LDA gives a 2D form of SnZnS2 (Cm, monoclinic) (1 layer thick) an electron band mass of 0.32 mₑ.

r²SCAN gives InGa2Al2N5 (I4mm, tetragonal) an electron band mass of 0.56 mₑ.

PBEsol predicts that Ra2ScSbO6 (Fm-3m, cubic) has an electron band mass of 0.60 mₑ.

LDA (VWN) predicts that a 2D form of Te2Se (P63mc, hexagonal) (1 layer thick) has an electron band mass of 0.09 mₑ.

BLYP+U predicts that Ag2ZnBr4 (P-42m, tetragonal) has an electron band mass of 0.31 mₑ.

r²SCAN predicts that a 2D form of TiP2O6F2 (P-3m1, trigonal) (3-layer) has an electron band mass of 1.04 mₑ.

r2SCAN+D3(BJ) gives AlIn5Ga2Te2Se6 (Pm, monoclinic) an electron band mass of 0.11 mₑ.

GAM predicts that Ba2SnO4 (Ama2, orthorhombic) has an electron band mass of 0.41 mₑ.

r²SCAN predicts that KCdFBr2 (P21/m) has an electron band mass of 0.43 mₑ.

HSE06+D3 predicts that MgSnSi2O6 (R3, rhombohedral) (remark: doubtful) has an electron band mass of 1.35 mₑ.

r2SCAN+rVV10 gives HfZrS3Se (C2/m, monoclinic) (remark: doubtful) an electron band mass of 0.59 mₑ.

AM05 predicts that Ca3Bi3As2PSeS2 (P1, triclinic) has an electron band mass of 1.44 mₑ.

r2SCAN+rVV10+SOC gives Hf2SnSSe5 (Cm, monoclinic) (remark: doubtful: the gap is so narrow that the bands may be inverted) an electron band mass of 0.45 mₑ.

LDA gives a sheet of MgI2 (R-3m) (2 layers) an electron band mass of 0.39 mₑ.

rMS-RPBEl predicts that Hf3ZrO8 (Pm, monoclinic) has an electron band mass of 0.96 mₑ.

WC predicts that K2SBr6 (Fm-3m) has an electron band mass of 0.29 mₑ.

revTPSS gives a 2D form of SbSe2 (C2/m, monoclinic) (2-layer) an electron band mass of 0.37 mₑ.

PBEsol predicts that Zn3CdSe8 (R-3, rhombohedral) (remark: doubtful) has an electron band mass of 0.30 mₑ.

mBEEF gives Cs5HBr4 (I4/mmm, tetragonal) an electron band mass of 0.58 mₑ.

rVV10 gives a 2D form of WMoTe4 (Cmm2, orthorhombic) (3-layer) (remark: doubtful) an electron band mass of 0.84 mₑ.

r²SCAN gives La4N2SSe2 (C2/m) (remark: doubtful) an electron band mass of 0.87 mₑ.

r²SCAN gives Ba4ZnHgO6 (Cc, monoclinic) an electron band mass of 0.51 mₑ.

rVV10 predicts that a sheet of As2O3 (C2) (2 layers) has an electron band mass of 1.69 mₑ.

r2SCAN+rVV10 predicts that Ca2MnBr6 (C2/m, monoclinic) (remark: doubtful) has an electron band mass of 1.79 mₑ.